Calculations on the reaction GaCl3 → GaCl2* + Cl* at a full inhibitor layer of aniline (bound by aniline + OH* → C6H6N* + H2O; 4.2 per nm²) on amorphous HfO2 with 6.7 OH per nm² (1.19 nm² cell, gas at 10 Pa) with transition-state theory on rev-vdW-DF2//r2SCAN+rVV10 (remark: not checked against measurements; from a constrained structure, not a true saddle; one patch of a glass that a learned potential made; the constraint may raise the top; with estimated vibrations) yield a common logarithm of the forward reaction rate coefficient (per second, from the adsorbed state) at 250 °C of 0.9.
Calculations on the reaction Mo(MeCp)(CO)2(NO) → Mo(MeCp)(CO)(NO)* + CO (Mo(MeCp)(CO)2(NO) = dicarbonyl(methylcyclopentadienyl)(nitrosyl)molybdenum) at a full inhibitor layer of bis(dimethylamino)dimethylsilane (bound by SiMe2(NMe2)2 + H* → SiC4H12N* + C2H7N; 2.1 per nm²), less one molecule per cell, on OH-terminated amorphous SiO₂ (4.1 OH nm⁻²) (supercell area 1.45 nm², p_gas = 10 Pa) with transition-state theory on ωB97M-V//r2SCAN+rVV10 (remark: not checked against measurements; one patch of a glass that a learned potential made; the reference layer relaxed to a lower form; the slab has a lower form; with estimated vibrations) yield a common logarithm of the forward reaction rate coefficient (per second, from the adsorbed state) at 250 °C of -4.9.
Calculations on the reaction Ru(EtCp)2 → Ru(EtCp)* + EtCp* (Ru(EtCp)2 = bis(ethylcyclopentadienyl)ruthenium) at a full inhibitor layer of aniline (bound by aniline → C6H6N* + ½ H2; 2.7 per nm²) on bare tungsten(110) (supercell area 1.48 nm², p_gas = 10 Pa) with transition-state theory on rev-vdW-DF2//r2SCAN+rVV10 (remark: not checked against measurements; a structure isn't fully relaxed; from a constrained structure, not a true saddle; with estimated vibrations) yield a common logarithm of the forward reaction rate coefficient (per second, from the adsorbed state) at 250 °C of -33.0.